Computed values

CuPtO2 (space group I4_122, #98) by r2SCAN+U => density 10.19 g/cm³, energy above competing phases -39 meV/atom
FeCoGe2 (space group Cmmm, #65) by DFT-r2SCAN => magnetic moment 0.3 μB/atom
HfPdGe (space group P-62m) by DFT-r2SCAN => shear modulus 70 GPa, Young's modulus 183 GPa
ScVWO7 (space group Cm) by r2SCAN+rVV10 => volume 13 Å³/atom
Mn3Pd2Ga (space group C2/m, #12) by DFT-r2SCAN => shear modulus 31 GPa, Young's modulus 85 GPa
TcOs2Sb6 (space group Pnnm, #58), double counting: fixed, kelvin: 600 by PBEsol+DMFT at 600 K with a fixed double counting => magnetic ions' share of the states at the poorer edge of the gap by DMFT, taken as 0 if there is no gap or a wide band sets it 0.00 %
Ba2Si5N8 (space group Pmn2_1, #31) by DFT-r2SCAN => volume 13 Å³/atom
MgMn3Ni3Rh (space group R-3m, #166) by DFT-r2SCAN => largest atomic moment 3.74 μB, magnetisation 1.57 T, size of the spin polarisation at Fermi level 89 %, lead of parallel spins over the best other order 87 meV per magnetic atom